Computed values

crystal & case & functional & result \\
\hline
reactant complex of the gas-phase oxidative addition MoHCp(CO)2 + SiH2Cl2 → MoH2(SiHCl2)Cp(CO)2 & singlet & ωB97X-D3(BJ) & entropy change from the isolated reactants at 298 K and 1 bar -171.7 J/(mol K); length of the additional Mo-Cl bond between the two reactants 2.55 Å; Mayer bond order for the additional inter-reactant Mo-Cl bond 0.43; length of the additional H-Si bond between the two reactants 2.03 Å; Mayer bond order for the additional inter-reactant H-Si bond 0.22; sum of Hirshfeld atomic charges Σq over the fragment from reactant 1 -0.01 e \\
the reactant complex of the gas-phase ligand exchange Ru(CH2CHCH2)2(cod) + Al(CH3)3 → Ru(CH2CHCH2)(CH3)(cod) + Al(CH2CHCH2)(CH3)2 & singlet; cod: 1,5-cyclooctadiene & ωB97X-D3(BJ) & entropy change from the isolated reactants at 298 K and 1 bar -169.7 J/(mol K); sum of Hirshfeld atomic charges Σq over the fragment from reactant 1 0.20 e \\
the reactant complex of the gas-phase ligand exchange Ru(acac)2(CO)2 + AlCl3 → Ru(acac)Cl(CO)2 + Al(acac)Cl2 & singlet; acac: acetylacetonate & ωB97X-D3(BJ) & entropy change from the isolated reactants at 298 K and 1 bar -190.6 J/(mol K); sum of Hirshfeld atomic charges Σq over the fragment from reactant 1 0.36 e \\
reactant complex for gas-phase oxidative addition of H$_2$S to RhCl(CO)$_2$ to give RhH(SH)Cl(CO)$_2$ & singlet & ωB97X-D3(BJ) & entropy change from the isolated reactants at 298 K and 1 bar -143.3 J/(mol K); sum of Hirshfeld atomic charges Σq over the fragment from reactant 1 -0.23 e \\
an intermediate of the gas-phase ligand exchange WOF4 + TiCl4 → WOClF3 + TiCl3F & singlet, with both the old and the new bonds & ωB97X-D3(BJ) & entropy change from the isolated reactants at 298 K and 1 bar -158.0 J/(mol K); sum of Hirshfeld atomic charges Σq over the fragment from reactant 1 -0.02 e \\
CoCl$_2$···H$_2$O$_2$ precursor complex on the gas-phase protolysis pathway to Co(OOH)Cl + HCl & quartet & ωB97X-D3(BJ) & entropy change from the isolated reactants at 298 K and 1 bar -127.4 J/(mol K); sum of Hirshfeld atomic charges Σq over the fragment from reactant 1 -0.15 e; integrated spin density on the atoms of reactant 1 2.94 \\
the product complex of the gas-phase protolysis Al(N(CH3)2)3 + PH3 → Al(N(CH3)2)2(PH2) + HN(CH3)2 & singlet & ωB97X-D3(BJ) & entropy change from the isolated reactants at 298 K and 1 bar -135.2 J/(mol K); sum of Hirshfeld atomic charges Σq over the fragment from reactant 1 0.09 e \\
complex of Pt(CH$_3$)$_2$(CO)$_2$ with Al(CH$_3$)$_2$Cl formed when Pt(CH$_3$)Cl(CO)$_2$ and Al(CH$_3$)$_3$ exchange ligands in the gas phase & singlet & ωB97X-D3(BJ) & entropy change from the isolated reactants at 298 K and 1 bar -184.1 J/(mol K); length of the additional Pt-Al bond between the two reactants 2.65 Å; Mayer bond order for the additional inter-reactant Pt-Al bond 0.43; sum of Hirshfeld atomic charges Σq over the fragment from reactant 1 0.15 e \\
the reactant complex of the gas-phase abstraction MoH2(EtCp)2 + O → MoH(EtCp)2 + OH & triplet & ωB97X-D3(BJ) & entropy change from the isolated reactants at 298 K and 1 bar -111.0 J/(mol K); length of the additional Mo-O bond between the two reactants 1.89 Å; Mayer bond order for the additional inter-reactant Mo-O bond 1.20; sum of Hirshfeld atomic charges Σq over the fragment from reactant 1 0.34 e; integrated spin density on the atoms of reactant 1 1.13 \\
pre-reaction complex of the gas-phase protolysis RhCl(PF3)2 + (CH3)3CNH2 → Rh((CH3)3CNH)(PF3)2 + HCl & singlet & ωB97X-D3(BJ) & entropy change from the isolated reactants at 298 K and 1 bar -192.1 J/(mol K); sum of Hirshfeld atomic charges Σq over the fragment from reactant 1 -0.24 e \\
intermediate of the gas-phase ligand exchange PtH(MeCp)(CH3)2 + AlH3 → PtH2(MeCp)(CH3) + AlH2(CH3) & singlet, with both the old and the new bonds & ωB97X-D3(BJ) & entropy change from the isolated reactants at 298 K and 1 bar -160.4 J/(mol K); length of the additional Pt-Al bond between the two reactants 2.48 Å; Mayer bond order for the additional inter-reactant Pt-Al bond 0.46; length of the additional H-Al bond between the two reactants 1.98 Å; Mayer bond order for the additional inter-reactant H-Al bond 0.15; sum of Hirshfeld atomic charges Σq over the fragment from reactant 1 0.14 e \\
MoCl$_2$F$_3$···HF precursor complex on the gas-phase protolysis pathway to MoClF$_4$ + HCl & doublet & ωB97X-D3(BJ) & entropy change from the isolated reactants at 298 K and 1 bar -130.7 J/(mol K); sum of Hirshfeld atomic charges Σq over the fragment from reactant 1 -0.12 e; integrated spin density on the atoms of reactant 1 0.99 \\
product complex of the gas-phase ligand exchange MoOCl4 + Al(N(CH3)2)3 → MoO(N(CH3)2)Cl3 + Al(N(CH3)2)2Cl & singlet & ωB97X-D3(BJ) & entropy change from the isolated reactants at 298 K and 1 bar -193.1 J/(mol K); sum of Hirshfeld atomic charges Σq over the fragment from reactant 1 0.19 e \\
complex of NbH$_3$Cl$_2$ with AlH$_2$Cl formed when NbH$_2$Cl$_3$ and AlH$_3$ exchange ligands in the gas phase & singlet & ωB97X-D3(BJ) & entropy change from the isolated reactants at 298 K and 1 bar -166.5 J/(mol K); length of the additional Nb-Al bond between the two reactants 2.78 Å; Mayer bond order for the additional inter-reactant Nb-Al bond 0.27; length of the additional Nb-H bond between the two reactants 1.92 Å; Mayer bond order for the additional inter-reactant Nb-H bond 0.43; length of the additional Cl-Al bond between the two reactants 2.20 Å \\
product complex of the gas-phase silylation NbH3Cp2 + SiH4 → NbH3(SiH3)Cp + CpH & singlet & ωB97X-D3(BJ) & entropy change from the isolated reactants at 298 K and 1 bar -149.7 J/(mol K); length of the additional C-Si bond between the two reactants 2.80 Å; Mayer bond order for the additional inter-reactant C-Si bond 0.14; length of the shorter additional bond between the reactants (H-Si) 1.71 Å; H-Si Mayer bond index for the shorter of the additional bonds between the reactant fragments 0.42; H–Si bond length for the longer additional bond between the two reactants 1.72 Å \\
product complex for the gas-phase protonolysis reaction Hf(CH$_3$O)$_4$ + HI → Hf(CH$_3$O)$_3$I + CH$_3$OH & singlet & ωB97X-D3(BJ) & entropy change from the isolated reactants at 298 K and 1 bar -140.9 J/(mol K); sum of Hirshfeld atomic charges Σq over the fragment from reactant 1 0.09 e \\